Calculated properties

We ran ωB97M-V//ωB97X-D3(BJ) on the gas-phase dissociation Se(SMe)2⁺ → Se(SMe) + SMe⁺ (rearranged) (remark: not checked against measurements) and found that its E_diss at 0 K is 1.91 eV.
When the gas-phase dissociation ScCl2(OSiMe3)⁺ → ScCl2⁺ + OSiMe3 is calculated with ωB97M-V//ωB97X-D3(BJ) (remark: not checked against measurements), the E_diss at 0 K is 3.57 eV.
We ran ωB97M-V//ωB97X-D3(BJ) on the gas-phase dissociation WCl5(OSiMe3)⁻ → WCl4(OSiMe3)⁻ + Cl (remark: not checked against measurements; far from the other functionals) and found that its E_diss at 0 K is 3.13 eV.
When the gas-phase dissociation Cu(acac)(py)⁻ → Cu(acac)⁻ + pyridine (acac: acetylacetonato, py: pyridine) is calculated with ωB97M-V//ωB97X-D3(BJ) (remark: not checked against measurements), the E_diss at 0 K is 1.39 eV.
When the gas-phase dissociation of SbCl₂(NiPr₂)⁺ into SbCl₂ + rearranged NiPr₂⁺ is calculated with ωB97M-V//ωB97X-D3(BJ) (remark: not checked against measurements; the ion is at best metastable), the E_diss at 0 K is -0.78 eV.
We ran ωB97M-V//ωB97X-D3(BJ) on [TiF₄(CO)]⁻ (loose complex) → F⁻ + TiF₃(CO) in the gas phase (remark: not checked against measurements) and found that its E_diss at 0 K is 3.83 eV.
When the gas-phase dissociation NbF5(NMe3)⁺ (in loosely held pieces) → NbF4(NMe3)⁺ + F is calculated with ωB97M-V//ωB97X-D3(BJ) (remark: not checked against measurements), the E_diss at 0 K is 3.48 eV.
When the gas-phase reaction TaF₄(NiPr₂)⁻ → TaF₃(NiPr₂) + F⁻ is calculated with ωB97M-V//ωB97X-D3(BJ) (remark: not checked against measurements), the E_diss at 0 K is 3.48 eV.
When the gas-phase dissociation ScCp2(SH)⁺ → ScCp2⁺ + SH is calculated with ωB97M-V//ωB97X-D3(BJ) (remark: not checked against measurements), the E_diss at 0 K is 1.08 eV.
We ran ωB97M-V//ωB97X-D3(BJ) on the gas-phase dissociation YEt2(NH2)⁻ (rearranged) → YEt(NH2)⁻ + C2H5 (remark: not checked against measurements) and found that its E_diss at 0 K is 2.26 eV.
When the gas-phase dissociation W(NMe2)⁺ → W + NMe2⁺ (rearranged) is calculated with ωB97M-V//ωB97X-D3(BJ) (remark: not checked against measurements; includes a large, rough spin-orbit shift; a ground state's spin is unsure), the E_diss at 0 K is 2.80 eV.
When the gas-phase dissociation MnCp(CO)(PF3)⁻ → MnCp(CO) + PF3⁻ is calculated with ωB97M-V//ωB97X-D3(BJ) (remark: not checked against measurements), the E_diss at 0 K is 2.68 eV.